Calculated properties

compound	symmetry	theory	result
ZrTi2Al3	Cmmm	DFT (r2SCAN)	magnitude of CQ(Ti) 10.6 MHz; highest ν_NQR(Ti) 2.27 MHz
Au2GeS3	Cmc21	r²SCAN+rVV10	E_f -0.18 eV atom⁻¹